Within DFT (r2SCAN), nickel impurity at the CSL Σ5 (310)[001] symmetric tilt boundary in fcc aluminum (solute on the Al site 1.8 Å away from the interface plane, boundary area of 1.01 nm² per solute atom) (remark: this method missed its lab check; may depend on the cell's size) is found to have a ΔE$_{seg}$ (bulk Al substitutional reference, negative = exothermic segregation) of -0.16 eV.